{"compound": "HfAl2F8", "space_group": "C2/m, no. 12", "system": "under biaxial strain of +1% in the (010) plane", "method": "r2SCAN", "hole conductivity effective mass (directional harmonic mean) [mₑ]": 2.199, "energy difference ΔE with respect to the unstrained lattice [meV atom⁻¹]": 0.944, "mean biaxial stress (tension positive) [GPa]": 1.742}
{"compound": "ZrTi2Pt2NiGe3", "space_group": "P1, no. 1", "system": "P1-type order, 56% pairs of dissimilar atoms", "method": "r2SCAN", "hole conductivity effective mass (directional harmonic mean) [mₑ]": 0.659, "relative energy E_rel (reference: Cm ordering) [meV atom⁻¹]": -2.876}
{"compound": "LiAgC2N2", "space_group": "R-3m", "method": "PBEsol", "hole conductivity effective mass (directional harmonic mean) [mₑ]": 1.786, "arithmetic mean of the Voigt and Reuss shear moduli [GPa]": 9.62, "E_VRH [GPa]": 26.33, "elastic tensor component C11 [GPa]": 38.34, "elastic tensor component C12 [GPa]": 13.75}
{"compound": "indium(III) sulfide (In2S3)", "space_group": "R-3c, no. 167", "system": "-0.75% uniaxial strain parallel to [0001]", "method": "PBEsol", "hole conductivity effective mass (directional harmonic mean) [mₑ]": 0.681, "energy difference ΔE with respect to the unstrained lattice [meV atom⁻¹]": 0.341, "uniaxial stress (tension positive) [GPa]": -0.621}
{"compound": "Ta3NbSn2S12", "space_group": "P1, no. 1", "method": "r2SCAN", "hole conductivity effective mass (directional harmonic mean) [mₑ]": 0.830}
{"compound": "Mg2SnSiAs4", "space_group": "I-4", "system": "-2% biaxial strain in the (100) plane", "method": "r2SCAN", "hole conductivity effective mass (directional harmonic mean) [mₑ]": 0.316, "median photon energy hν for optical transitions [eV]": 4.261, "energy difference ΔE with respect to the unstrained lattice [meV atom⁻¹]": 5.538, "mean biaxial stress (tension positive) [GPa]": -1.763}
{"compound": "Ba2SbTaO6", "space_group": "C2/m, no. 12", "method": "PBEsol", "remark": "doubtful", "hole conductivity effective mass (directional harmonic mean) [mₑ]": 0.340}
{"compound": "ordered WTe0.75Se1.25", "space_group": "Cm, no. 8", "method": "GLLB-SC", "remark": "doubtful", "hole conductivity effective mass (directional harmonic mean) [mₑ]": 1.086}
{"compound": "ordered In0.5Al0.5Se", "space_group": "I-42d, no. 122", "system": "under 0.5 GPa", "method": "r2SCAN", "hole conductivity effective mass (directional harmonic mean) [mₑ]": 0.467}
{"compound": "C20H12Br2N4O4", "space_group": "Cc, no. 9", "method": "MVS", "hole conductivity effective mass (directional harmonic mean) [mₑ]": 3.571}
{"compound": "WO3", "space_group": "Pbcn", "system": "at 4 GPa", "method": "r2SCAN+SOC", "remark": "doubtful: the result may have an error that comes from the set-up or the analysis", "hole conductivity effective mass (directional harmonic mean) [mₑ]": 1.805}
{"compound": "C18H10Cl2O2S2", "space_group": "P-1, no. 2", "system": "+1.5% uniaxial strain parallel to [100]", "method": "rVV10", "remark": "doubtful", "hole conductivity effective mass (directional harmonic mean) [mₑ]": 4.396}
{"compound": "Na2YSbTe4", "space_group": "P2/m, no. 10", "method": "PBEsol", "hole conductivity effective mass (directional harmonic mean) [mₑ]": 0.293, "arithmetic mean of the Voigt and Reuss shear moduli [GPa]": 18.20, "E_VRH [GPa]": 45.77, "Hill-averaged Poisson ratio": 0.257, "longitudinal sound velocity v_l (polycrystalline) [km s⁻¹]": 3.286}
{"compound": "In7AsSb6", "space_group": "I-4m2, no. 119", "method": "HSE06", "remark": "doubtful: the gap is so narrow that the bands may be inverted", "hole conductivity effective mass (directional harmonic mean) [mₑ]": 0.039}
{"compound": "krypton (Kr)", "space_group": "P6_3/mmc, no. 194", "system": "+2% uniaxial strain parallel to [1-100]", "method": "r2SCAN+D3(BJ)", "remark": "doubtful", "hole conductivity effective mass (directional harmonic mean) [mₑ]": 2.269}
{"compound": "C5H10CdN4O4S2", "space_group": "P2_12_12_1, no. 19", "system": "under 6 GPa", "method": "PBEsol+D3(BJ)", "remark": "doubtful", "hole conductivity effective mass (directional harmonic mean) [mₑ]": 2.696}